CdSnP2 chalcopyrite, W-for-Sn substitution, 1-in-8 replacement by r2SCAN => net spin moment of the cell 2 μB, largest spin moment on one atom 0.989 μB
LuCuO2 (P63/mmc), Sr substituting for Lu, 1 in 8 by r2SCAN => net spin moment of the cell 1 μB, largest spin moment on one atom 0.121 μB
LaCuO2 (P6_3/mmc, no. 194), Co-for-Cu substitution, 1-in-8 replacement by PBEsol => net spin moment of the cell 2 μB, largest spin moment on one atom 1.822 μB
Y2FeIn8 (Cmmm, no. 65), Hg-for-In substitution (site 2 of 3), 1-in-24 replacement by PBEsol (remark: doubtful: the cells may be in different spin or electronic states, so their differences needn't come from the stated change) => net spin moment of the cell 0.920 μB
In2Al2PAs3 (P-4m2, no. 115), Ge-for-P substitution, 1-in-4 replacement by HSE06 (remark: doubtful) => net spin moment of the cell 1 μB
In4GaAl2As7 (R3m, no. 160), neutral As on the In site (site 2 of 4), 42-atom simulation cell by r2SCAN+D4 => net spin moment of the cell 0.000 μB, largest spin moment on one atom 0.000 μB
Bi2Ge3O9 (P63/m), Cd substituting for Bi, 1 in 4 by r2SCAN => net spin moment of the cell 1 μB, largest spin moment on one atom 0.159 μB
CsCrTe2 (R3m), neutral F interstitial, 28-atom cell by r2SCAN => net spin moment of the cell 20.02 μB, largest spin moment on one atom 3.421 μB
HfS3 (P2_1/m, no. 11), Cd-for-S substitution (site 3 of 3), 1-in-24 replacement by rVV10 (remark: doubtful: the moment doesn't fit the electron count, so bands are partly filled on this k-mesh) => net spin moment of the cell 0.660 μB, largest spin moment on one atom 0.052 μB
PbBiO2F (P2_1/m, no. 11), neutral F-site vacancy, 30-atom simulation cell by AK13 => net spin moment of the cell 1 μB, largest spin moment on one atom 0.077 μB
BaSr2Hf3O9 (P4/mmm), Y substituting for Hf (site 1 of 2), 1 in 6 by HSE06 (remark: doubtful) => net spin moment of the cell 0.500 μB, largest spin moment on one atom 0.095 μB
sillimanite (Al2SiO5) (Pnma), H substituting for O (next to 1 Al and 1 Si), 1 in 20 by r2SCAN => net spin moment of the cell 1 μB, largest spin moment on one atom 0.131 μB
Ag2WSe4, Nb-for-W substitution in a sheet, 1-in-4 replacement by r2SCAN (remark: doubtful) => net spin moment of the cell 0.500 μB, largest spin moment on one atom 0.054 μB
Li2PbF6 (R3, no. 146), Ni-for-Li substitution (site 1 of 2), 1-in-8 replacement by MS1 (remark: doubtful: the moment doesn't fit the electron count, so bands are partly filled on this k-mesh) => net spin moment of the cell 1.553 μB, largest spin moment on one atom 1.745 μB
Co4B6O13 (I-43m, no. 217), S-for-O substitution (4-fold site), 1-in-26 replacement by r2SCAN (remark: not the ground state) => net spin moment of the cell 24 μB, largest spin moment on one atom 2.585 μB
α-FeSO4 (Cmcm, no. 63), neutral O-site vacancy (2-fold site), 36-atom simulation cell by r2SCAN+rVV10 => net spin moment of the cell 24 μB, largest spin moment on one atom 3.551 μB
Pt3SnSeS7 (Cm, no. 8), Au-for-Pt substitution (site 3 of 3), 8.33% Au-doped by HISS => net spin moment of the cell 1 μB, largest spin moment on one atom 0.238 μB
KVS2O8 (R-3, no. 148), neutral O-site vacancy (4-fold site), 36-atom simulation cell by r2SCAN => net spin moment of the cell 6 μB, largest spin moment on one atom 1.865 μB
CmO2 (Fm-3m, no. 225), Y-for-Cm substitution, 1-in-8 replacement by r2SCAN => net spin moment of the cell 41 μB, largest spin moment on one atom 5.865 μB
LiAgAl2Se4 (I-42m, no. 121), neutral Al-site vacancy, 40-atom simulation cell by r2SCAN => net spin moment of the cell 3 μB, largest spin moment on one atom 0.240 μB
Sc4Co3Zn (P4/mmm, no. 123), Al-for-Zn substitution, 1-in-4 replacement by SOGGA (remark: doubtful) => net spin moment of the cell 2.948 μB
Cd8Se5Te3 (P3m1, no. 156), neutral Cd-site vacancy (site 2 of 8), 48-atom simulation cell by PBEsol (remark: doubtful) => net spin moment of the cell 0.261 μB, largest spin moment on one atom 0.060 μB
Cs4CdNi3F12 (R-3m), Al substituting for Ni (site 1 of 2), 1 in 6 by r2SCAN+rVV10 => net spin moment of the cell 9 μB, largest spin moment on one atom 1.732 μB
RhPtPd6 (P4/mmm, no. 123), Co-for-Pd substitution (next to 8 Pd, 2 Pt and 2 Rh), 1-in-24 replacement by r2SCAN (remark: doubtful) => net spin moment of the cell 17.14 μB